Simulation summary

Compound & System & Method & Remark & Result \\
\hline
AlSb (F-43m) with Se on 6.25% of the Sb sites (1.1×10²¹ cm⁻³) & periodic array of neutral dopants, at the undoped r2SCAN+rVV10 lattice, no spin-orbit coupling & r²SCAN & not checked against measurements & spectral weight of the unfolded band at the Fermi surface 65 %; contribution of selenium orbitals to the band on the Fermi surface (FS) 7.3 %; wavefunction weight of the undoped band on the replaced atom at kF 3.4 % \\
θ-TaN(0001), with a full layer of NH in the places of the next N & band of the antisymmetric Ta-N stretch of NH bonded to three Ta (the lower in wavenumber of 2 such; 17 modes per cell), 0.9 nm² cell & r2SCAN+rVV10 & not checked against measurements; an idealized termination; less sure, as it couples to atoms that were held & surface-normal component of the infrared intensity per cell 0.0 km/mol \\
silanol-terminated SiO2 (α-cristobalite, (101) face) with 4.9 single ≡Si–OH sites per nm² & surface O atom (bonded to Si, and to Ru of the adsorbate; 0.4 Å below the adsorbate-free surface's top heavy atom) beside the adsorbed product of the step O-Ru(EtCp)* + H2O + H2O → O-Ru(OH)* + EtCpH + H2O (earlier: Ru(EtCp)(dmpd) binds at O-H and loses dmpd as Hdmpd; dmpd = 2,4-dimethylpentadienyl), surface coverage 0.61 nm⁻² & HSE06 ΔSCF on r2SCAN+rVV10 geometries & its lab check passed, but had no case like this; the product may have lower forms & O 1s BE (vs. E_vac of the adsorbate-free surface, one-point calibration to experiment) 536.91 eV; ΔBE(O 1s) vs. the substrate peak -1.04 eV \\
amorphous phase of In-Ga-Zn-O with 5:1:6 cation stoichiometry & In atom (bonded to 5 O; 3.73 Å from the defect) at an O vacancy holding one H (charge +1; as H on metal; the missing O was bonded to 2 In and 2 Zn; nearest metals Zn at 1.7 Å, In at 2.0 Å, In at 2.6 Å, Zn at 2.8 Å and Zn at 3.0 Å) & LAK on r2SCAN geometries & such values missed their lab check, which had only other elements; a learned potential made the glass & C_Q (e²qQ/h) of ¹¹⁵In 83 MHz \\
fcc Au symmetric tilt Σ5 (210)/[001] GB with Cl solute & area per solute atom of 0.76 nm² & GGA-PBEsol & only its sign in r2SCAN was checked against measurements & effect of solute on work of separation, per solute atom, Rice-Wang (positive = cohesion-enhancing, negative = embrittling), without solute rearrangement to other surface sites -1.44 eV \\
reaction IrCl(CO)3* → Ir(CO)3* + Cl* on Si-terminated IrSi(011) (axes b < a < c) precovered with 3.8 N(CH3)2 per nm² & in-plane cell area 1.57 nm² & harmonic transition-state theory on r2SCAN+rVV10//rev-vdW-DF2 & the same calculation in rev-vdW-DF2 missed its lab check on clean surfaces' barriers; it may split as it lands; may be too fast, as any rise to the separated fragments isn't counted & log10 k_fwd (s⁻¹) at 200 °C 11.8; log10 k_fwd (s⁻¹) at 300 °C 11.9; log10 k_fwd (s⁻¹) at 400 °C 11.9 \\
amorphous indium-gallium oxide (1:5 In:Ga) & Ga atom (bonded to 4 O; 3.95 Å from the defect) at an O vacancy (charge +2; the missing O was bonded to 1 In and 2 Ga; nearest metals Ga at 1.7 Å, Ga at 2.3 Å, In at 2.5 Å, Ga at 3.0 Å and Ga at 3.2 Å) & r²SCAN & not checked against measurements; a learned potential made the glass; without the cell's charged background, about 0.2 eV higher per unit of positive charge; with the core hole its sign may differ & Ga 1s binding energy shift in the initial-state approximation, relative to the Ga mean in the pristine film -0.09 eV; initial-state Ga 1s core-level shift (CLS) from the same atom's binding energy in the pristine structure -0.25 eV \\
amorphous In-Zn oxide (In:Zn = 2:1) & O atom (bonded to 3 In and 1 Zn at 2.06 to 2.25 Å), defect-free, quenched sample 8 & LAK on r2SCAN geometries & such values missed their lab check; a learned potential made the glass & NQCC C_Q for ¹⁷O 1.37 MHz \\